crystal  symmetry  system  functional  result
Al3P2As  P3m1  -  GFN1-xTB (tight binding)  atomic volume 21.5 A^3/atom
silver tetrafluoroaurate  I4/mcm, #140  constrained to the NaAuF₄ lattice  PBE+D3(BJ)  CBM effective mass 1.33 m0